Formula  Symmetry  System  lab value  Functional  Result
tantalum disulphide (TaS2)  -  two-dimensional structure  -  GGA-PBE  lowest optical phonon at the zone centre (negative if imaginary) 218.4 cm⁻¹
alpha-GeTe  R3m  -2% biaxial strain in the (0001) plane  unstrained GeTe (R3m): density 6.17 g/cm³ (single crystal, 298 K); unstrained GeTe (rhombohedral, R3m): a = 4.17, c = 10.66 Å  GGA-PBEsol  lattice constant a 4.073 Å; lattice constant c 10.62 Å; density 6.536 g/cm³; mean distance to the nearest neighbour 2.803 Å; shortest distance from Te to its first shell of neighbours 2.803 Å; longest distance from Te to its first shell of neighbours 3.097 Å
AgAu6Sn5  P3m1  -  -  GGA-PBEsol  density of states within about 0.4 eV of the Fermi level 0.395 states/eV per atom
MgMn  Pm-3m  -  -  r2SCAN meta-GGA  lattice constant a 3.283 Å; density 3.719 g/cm³; mean distance to the nearest neighbour 2.843 Å